Simulation summary

GGA-PBEsol run on orthorhombic Ta2VN3 in Ima2 finished: bulk modulus = 309 GPa
GGA-PBEsol run on FrLuSe2 in R-3m finished: bulk modulus = 40 GPa
SevenNet-0 (machine-learned potential) run on tetragonal Sr2BaGa in P4mm finished: bulk modulus = 18 GPa
PET-OMAD-S (machine-learned potential) run on triclinic SrAs2SeS3 in P1 finished: bulk modulus = 14 GPa
optB88-vdW run on rhombohedral Au2SnSb in R-3m finished: bulk modulus = 68 GPa
PET-OMAD-S+D3(BJ) (machine-learned potential) run on K3SbS2Se2 in Fmm2 finished: bulk modulus = 18 GPa
r2SCAN meta-GGA run on tetragonal Ta2Nb2Ru in I4/mmm finished: bulk modulus = 219 GPa
SevenNet-0 (machine-learned potential) run on Li2TlRhO4 in P2/m finished: bulk modulus = 100 GPa
PET-OMAD-S (machine-learned potential) run on TiW2Pt in Ama2 finished: bulk modulus = 253 GPa
GGA-PBEsol run on cubic NiAg7 in Fm-3m finished: bulk modulus = 129 GPa
PET-OMat-S (machine-learned potential) run on tetragonal TiIrFeGe in I-4m2 finished: bulk modulus = 223 GPa
GGA-PBEsol run on tetragonal Ba4AuZn in P4/mmm finished: bulk modulus = 18 GPa
GGA-PBEsol run on monoclinic LiSeSbS in Pm finished: bulk modulus = 39 GPa
GGA-PBEsol run on AgCu2Al in P-6m2 finished: bulk modulus = 131 GPa
r2SCAN meta-GGA run on trigonal Al3As2Sb in P3m1 finished: bulk modulus = 68 GPa
PET-OMAD-S (machine-learned potential) run on trigonal MgZn5Te6 in P3m1 finished: bulk modulus = 46 GPa
GGA-PBEsol run on NaBC in P-6m2 finished: bulk modulus = 140 GPa
HSE06 hybrid DFT run on NbNi2 in Cmcm (remark: doubtful) finished: bulk modulus = 221 GPa
GGA-PBEsol run on trigonal Ti2W3C2N3 in P3m1 finished: bulk modulus = 337 GPa
MACE-MPA-0 (machine-learned potential) run on trigonal CoNi3Pd2 in P3m1 finished: bulk modulus = 185 GPa
rVV10 run on Li2MoBr6 in R-3 finished: bulk modulus = 21 GPa
GGA-PBEsol run on rhombohedral NbWTi2C4 in R3m finished: bulk modulus = 308 GPa
PET-OMAD-S+D3(BJ) (machine-learned potential) run on Cs2TiIBr4Cl in I4mm finished: bulk modulus = 17 GPa
r2SCAN meta-GGA run on orthorhombic ordered In0.5Al0.5P0.5Sb0.5 in P222_1 finished: bulk modulus = 61 GPa